First-principles data

IGZO (ZnInGaO₄) [R3m], Be atom occupying a Ga lattice site, ordered model, q = -1, n_def = 1×10²⁰ cm⁻³, T = 300 K, BTE-RTA without phonon-carrier scattering; r2SCAN + T-matrix and Boltzmann transport (remark: this method missed its lab check on dopants that give free carriers; the defect's scattering is probably a little low; the real, disordered material conducts heat much less well); frequency below which phonons carry 50% of the heat 1.5 THz; phonon mean free path at 50% cumulative thermal conductivity 250 nm
A-lanthanum sesquioxide, vanadium atom occupying a La lattice site, ground-state configuration in each charge state; DD-r2SCAN (remark: the supercell may bias an open shell's anisotropy; not checked against measurements); change in formation energy per unit tensile biaxial strain in the (001) plane for charge state +1 with the Fermi level at the valence band maximum 206 meV/%; dE_f/dε for uniaxial stress ∥ [100] (ε > 0 in tension, q = +1, EF = E_VBM, min. over orientations) 32 meV/%; strain coefficient of the formation energy (tension positive) for uniaxial loading along [100] with free lateral relaxation, most positive over orientations, charge +1, Fermi level at EV 44 meV/%
SiGe:B (F-43m, [B] = 1.5×10²¹ cm⁻³, 6.25% of the Ge sublattice), chemically ordered alloy, periodic neutral impurities, r2SCAN lattice of the undoped host, spin-orbit coupling neglected; LAK on r2SCAN geometries (remark: the same calculation in HSE06 missed its lab check); calculated band gap change of the undoped host at the same hole concentration in a jellium background 0.030 eV; optical mass of the pristine host at the same hole density with compensating jellium 0.365 m_e; bare plasma energy of the undoped host with the same number of holes in jellium 2.35 eV
an adlayer of CH on Mo/Si-terminated tetragonal MoSi2(110), 1.25 nm² cell; rev-vdW-DF2 (remark: not checked against measurements; the surface itself rearranges; may be far too high, as forms that rebuild the surface were set aside); average formation energy per adsorbate with respect to CH₄ and H₂ gases, 9.6 adsorbates/nm² 1.60 eV
wurtzite GaN [P63mc], B on Ga's site next to interstitial N, charge +1, spin 1, about Cs symmetry, nucleus: N with 1 N at 1.27 Å, 1 B at 1.61 Å and 1 Ga at 2.12 Å, part of the defect and with the most spin; r2SCAN on HSE06 geometries (remark: in a test radical the isotropic part was over 25% off the all-electron value); isotropic hyperfine parameter A_iso of ¹⁴N 28.3 MHz; dipolar hyperfine coupling T of ¹⁴N (A∥ = A_iso + 2T) 13.8 MHz
Al at the coincidence interface of Cu(111) with N-terminated TiN(111), one solute atom per 0.66 nm², matched at 4:3 surface cells, rotated by 30°, TiN strained by -2.4% and -2.4%; GGA-PBEsol (remark: the same calculation in r2SCAN missed its lab check; an idealized interface, with no sites tried inside the TiN); ΔW_sep per solute atom (Rice-Wang), solute on the Cu fracture surface, negative for embrittlement 0.45 eV
SiO₂-covered 4H-SiC(112̄0), O atom (bonded to 2 Si at 1.65 to 1.68 Å with an angle of 121°; 4.9 Å from the defect's centre; 0.7 Å into the amorphous SiO2 from the interface) at an O vacancy (charge 0; 0.6 Å into the amorphous SiO2 from the interface) in a stack; HSE06 ΔSCF (remark: atoms' shifts narrowly missed their lab check; one small model of the interface); O 1s chemical shift from the average binding energy in the bulk-like region of the amorphous SiO₂ in the absence of the defect -0.49 eV
gaseous Se(NMe2)2; PBE0-D3(BJ); permanent dipole moment 1.86 D; orbital energy of the HOMO -6.14 eV; calculated ε_LUMO − ε_HOMO 5.87 eV; zero point energy 432.1 kJ mol⁻¹; standard molar entropy at 298 K 402 J/(mol K); strongest IR band position (harmonic) 3046 1/cm